Calculated properties

Calculations on the (110) facet of Co₃Al (space group Fm-3m) (5.9-Å-thick slab) with DFT-r2SCAN yield a magnetic moment per atom of 1.19 Bohr magnetons per atom. With DFT (LDA), we obtain for an atomically thin sheet of Hf₃TiS₂Se₆ (space group C2) (1 layer thick) (remark: doubtful: it includes the strain energy of another functional's geometry) a formation energy from the elements of -1.29 eV per atom. With DFT-HSE06, we obtain for the (110) facet of In₂SeS (space group Pmn2₁) (3.8-Å-thick slab) an E_vac − E_VBM of 6.02 eV. Calculations on a neutral P vacancy (site 6 of 8) in In2Ga5AlP8 (space group P3m1) (48-atom cell) with DFT-r2SCAN yield an average outward displacement of the defect's nearest neighbors of -0.216 Å and a maximum atomic displacement in the host lattice of 0.789 Å. Calculations on Y₄BSe₃ (space group Cmmm) with r2SCAN-L yield a formation energy from the elements of -1.62 eV per atom. With r2SCAN+rVV10, we obtain for Zr3Pt2AuAl3 (space group P31m) an average DOS within approximately ±0.4 eV of the Fermi level of 0.479 states/eV per atom. With DFT-PBEsol, we obtain for CuAgCdSnSe₄ (space group C2) a volumetric mass density of 5.824 g/cm^3, an average nearest-neighbor distance of 2.469 Å, an average distance between Cu and its 4 nearest neighbours of 2.382 Å and an average distance between Ag and its 4 nearest neighbours of 2.599 Å. With PET-MAD-S 1.6 (machine-learned potential), we obtain for the (010) facet of SrCaGa₂ (space group Amm2) (8.2-Å-thick slab) a surface energy σ of 0.79 J m⁻².